First-principles data

* Cu at the Σ3 (112)[1-10] symmetric tilt grain boundary in fcc Rh, substituting on the most open Rh site, one solute atom per 0.71 nm²: r²SCAN (remark: this method missed its lab check) solute segregation energy, referenced to a substitutional site in bulk Rh (negative values favour segregation) -0.06 eV